Computed values

| formula | symmetry | experiment | method | result |
|---|---|---|---|---|
| AuCs<sub>2</sub>K<sub>3</sub>P<sub>2</sub> | P6<sub>3</sub>/mmc | - | r²SCAN+rVV10 | theoretical min. direct gap 0.81 eV; bandgap calculated with spin–orbit coupling (SOC) 0.61 eV |
| Ra2BiI | R-3m | - | DFT-HSE06 | theoretical min. direct gap 1.44 eV; bandgap calculated with spin–orbit coupling (SOC) 0.91 eV; theoretical direct gap E<sub>g</sub>,dir with spin-orbit coupling included 0.91 eV |
| Br<sub>5</sub>Tl<sub>2</sub>V | Cmcm | - | DFT-HSE06 | theoretical min. direct gap 2.25 eV; bandgap calculated with spin–orbit coupling (SOC) 2.18 eV |
| As<sub>2</sub>CaSr | P-62m | - | GW (G0W0 from r²SCAN) | theoretical min. direct gap 1.88 eV; spectral weight of the quasiparticle peak at the VBM 0.77; QP renormalization factor Z<sub>CBM</sub> 0.78; bandgap calculated with spin–orbit coupling (SOC) 0.95 eV; theoretical direct gap E<sub>g</sub>,dir with spin-orbit coupling included 1.84 eV |
| TaTe2 | Fmm2 | - | DFT-HSE06 | theoretical min. direct gap 0.28 eV |
| O<sub>8</sub>PbSe<sub>2</sub>Zn | R-3 | - | DFT-HSE06 | theoretical min. direct gap 5.33 eV; bandgap calculated with spin–orbit coupling (SOC) 4.82 eV; theoretical direct gap E<sub>g</sub>,dir with spin-orbit coupling included 5.02 eV |
| Mg<sub>3</sub>MnNi<sub>3</sub>O<sub>8</sub> | R-3m | - | DFT-HSE06 | theoretical min. direct gap 3.68 eV |
| FePS | P2<sub>1</sub>/c | band gap = 0.25 eV (arsenopyrite type, ceramic, thermal gap, from data above 500 K, resistivity versus temperature) | DFT-HSE06 | theoretical min. direct gap 1.59 eV; bandgap calculated with spin–orbit coupling (SOC) 1.18 eV |
| KLiSe<sub>2</sub>Zn | I-4m2 | - | DFT-r2SCAN | theoretical min. direct gap 2.47 eV |
| CaMnO<sub>2</sub> | Fd-3m | - | DFT-HSE06 | theoretical min. direct gap 4.19 eV |
| F<sub>8</sub>KNaY<sub>2</sub> | Pmmm | - | DFT-HSE06 | theoretical min. direct gap 9.35 eV; bandgap calculated with spin–orbit coupling (SOC) 8.95 eV |
| Cs<sub>3</sub>I<sub>9</sub>Y<sub>2</sub> | P6<sub>3</sub>/mmc | - | DFT-HSE06 | theoretical min. direct gap 3.44 eV; bandgap calculated with spin–orbit coupling (SOC) 3.23 eV; theoretical direct gap E<sub>g</sub>,dir with spin-orbit coupling included 3.23 eV |